First-principles data

According to LAK with a full core hole on r2SCAN geometries, an O atom (neighbours Ga at 1.83 Å (which has 4 O), Ga at 1.87 Å (4 O), In at 2.27 Å (6 O); 2.13 Å from the defect) at an O vacancy (charge +2; the missing O was bonded to 1 In and 2 Ga; nearest metals Ga at 2.0 Å, Ga at 2.1 Å, In at 2.2 Å, Ga at 3.2 Å and In at 3.2 Å) in amorphous In-Ga-O with In:Ga = 3:1 (1 eV broadening, energy scale calibrated to ZnO's measured peak) (remark: not checked against measurements; a learned potential made the glass) has a X-ray absorption cross-section σ at O K-edge peak 1 of 2 of 1.09 Mb and an O K-edge XANES peak height (absolute cross section, 2nd of 2 peaks) of 0.65 Mb.

According to ωB97X-D3(BJ), gaseous AlH2(SMe)⁻ (doublet, anion of: dihydrido(methanethiolato)aluminium) has a central atom–ligand distance d(Al–H) of 1.627 Å, an interatomic distance d(Al-S) of 2.289 Å, a θ(H–Al–H) of 114 deg, a smallest H–Al–S bond angle of 106 deg and a largest H–Al–S bond angle of 108 deg.

According to hybrid DFT (HSE06), an interstitial silicon atom in boron carbide (Cm, monoclinic) (remark: a lower state may be missing; the guest may have taken a host atom's site; this method missed its lab check on levels) has a ZPL (h⁺ capture at q = -1) of 2.13 eV, a lattice relaxation energy for hole capture by the -1 charge state of 0.38 eV, a vertical emission energy for radiative hole capture by the -1 state of 1.75 eV and a spectral width of the emission at room temperature (h⁺ capture, initial q = -1) of 0.44 eV.

At the DFT (r2SCAN) level, a Ga atom (neighbours O at 1.81, 1.85, 1.87 and 1.90 Å; nearest metal Ga at 3.19 Å; 6.79 Å from the defect) at an O vacancy holding one H (charge 0; as H on metal; the missing O was bonded to 1 In, 2 Ga and 1 Zn; nearest metals Ga at 1.8 Å, Zn at 2.1 Å, In at 2.3 Å, Ga at 2.5 Å and Ga at 3.5 Å) in amorphous In-Ga-Zn oxide (In:Ga:Zn = 1:4:1) (remark: a learned potential made the glass; it may ionize in a larger cell; this form is never the stable one in HSE06) shows an atomic s spin population ρ$_{s}$ in the PAW sphere of 0.010 electrons, a p component of the local spin magnetization in the PAW sphere of 0.006 electrons and a d-projected spin population within the atomic PAW sphere of 0.001 electrons.

According to r2SCAN-D4//PBE0-D3(BJ), the gas-phase reaction RuCpEt(CO)2 + NH3 → RuCp(NH2)(CO)2 + C2H6 (remark: not checked against measurements) has a reaction enthalpy ΔH$_{r}$ at T = 298 K of 21.3 kJ mol⁻¹.

According to r2SCAN ΔSCF on HSE06 geometries, a Si atom (bonded to 4 Si at 2.35 to 2.43 Å; 0.5 Å into the Si from the interface) in a stack of SiO$_{2}$ on (001)-oriented Si with 1.5% compressive biaxial strain applied (remark: atoms' shifts narrowly missed their lab check; one small model of the interface; the frozen core made Si's shifts 12% too large in test molecules) has a Si 2p core-level shift with respect to the mean binding energy in the silicon interior of 0.14 eV.

According to ωB97M-V//ωB97X-D3(BJ), the gas-phase dissociation NFCl2⁺ → NFCl⁺ + Cl (remark: not checked against measurements) has a dissociation energy (T = 0 K) of 1.95 eV.

According to DFT-PBEsol, molybdenum on the ruthenium site at the prism-plane a-type edge dislocation in ruthenium (P6$_{3}$/mmc, hexagonal) (Burgers vector 1/3⟨11-20⟩, line along [0001], glide plane (1-100), one defect per 8.5 Å of line) (remark: the same calculation in r2SCAN missed its lab check in other metals) has a dislocation binding energy E$_{b}$ (E$_{b}$ > 0 means attraction) of 0.42 eV.

At the HSE06 on r2SCAN geometries level, a metal with a share of the trapped electrons at an O vacancy (charge 0) in amorphous In2O3 (remark: such values missed their lab check, which had only other elements; a learned potential made the glass; most sites may ionize in a larger cell; some sites aren't minima in HSE06; some sites include a lasting rearrangement of the glass) shows an average absolute ¹¹⁵In quadrupole coupling constant C_Q for the 6 sites where In is bonded to 5 O of 206 MHz.

At the DFT (r2SCAN) level, N on O's site next to Sr on Hf's site in monoclinic HfO2 (P21/c) (charge +2, at a 3-fold site of O, C1 symmetry, local vibrational mode: the highest of 2, mainly a stretch of O-N) shows a proportion of the vibrational mode's kinetic energy localised on the nitrogen of the defect of 0.61, a normalized kinetic energy distribution (KED) weight in the mode for a neighboring O atom 1.34 Å away from the defect's N of 0.32 and a normalized kinetic energy distribution (KED) weight in the mode for a neighboring O atom 1.40 Å away from the defect's N of 0.07.

According to harmonic transition-state theory on RPBE//rev-vdW-DF2, the decomposition of adsorbed Al(Me-amd)(C$_{2}$H$_{5}$)$_{2}$ to surface-bound Al(Me-amd)(C$_{2}$H$_{5}$) and C$_{2}$H$_{5}$ fragments over Al/Ni-terminated NiAl(110) (Me-amd: N,N'-dimethylacetamidinate) has a log10 k$_{b}$ (s⁻¹ per site, unit coverages) at 300 °C of 6.2 and a log10 of the reaction probability per incident gas molecule at 300 °C of -15.7.

At the r2SCAN+rVV10 level, substitutional H_O defect at the (010) 180° domain wall of Pca2_1 HfO$_{2}$ (with the tetragonal pattern reversed and the polar layers in register, which is locally Pbca, charge +1, defect at (0.25, 0.25, 0.25) of the non-polar parent's cell, 4-fold O site, one defect per 53 Å² of wall, wall moving with oxygen crossing the cation plane) (remark: not checked against measurements; uncorrected for its images' field, which can attract the wall) shows a barrier to the wall stepping through the defect in the more favourable direction of 1.001 eV, a migration barrier for the domain-wall step through the defect, harder direction of 1.029 eV, an overall energy barrier for the domain wall to pass the defect, easier direction of 1.051 eV and an overall migration barrier of the domain wall past the defect in the harder direction of 1.052 eV.